DFT results

* Pb2GaSbO6 [R3]: r²SCAN calculated band gap 3.6 eV
* WSi2O6 [C2/c]: r2SCAN+U calculated band gap 1.9 eV
* monoclinic K<sub>2</sub>TiOS<sub>2</sub> [P2<sub>1</sub>/c]: r2SCAN+rVV10 calculated band gap 2.8 eV
* Sc2SbTe [R-3m]: r2SCAN+rVV10 calculated band gap 0.0 eV
* PbBi2MgTi2O9 [Cm]: HSE06 calculated band gap 3.2 eV
* monoclinic SiB<sub>2</sub>O<sub>5</sub> [C2]: HSE06 calculated band gap 8.4 eV
* triclinic ordered Dy<sub>2</sub>MgHf<sub>0.5</sub>Zr<sub>0.5</sub>O<sub>6</sub> [P-1], start: r²SCAN: GW (G0W0 from r2SCAN) (remark: 4f levels left out) calculated band gap 7.0 eV
* monoclinic PbSn<sub>3</sub>Se<sub>4</sub> [P2<sub>1</sub>/m]: r2SCAN+rVV10 calculated band gap 0.9 eV
* cubic Ra<sub>2</sub>Pb [Fm-3m]: HSE06 calculated band gap 0.0 eV
* NaTlSe [P3m1]: r2SCAN+rVV10 calculated band gap 1.5 eV
* monoclinic ordered Cs<sub>2</sub>Ga<sub>0.5</sub>Al<sub>0.5</sub>Bi<sub>2</sub> [P2<sub>1</sub>/m], start: r²SCAN: GW (G0W0 from r2SCAN) calculated band gap 1.6 eV
* trigonal ordered Ga<sub>0.5</sub>Al<sub>0.5</sub>N [P3m1]: G0W0 with spin-orbit coupling calculated band gap 4.7 eV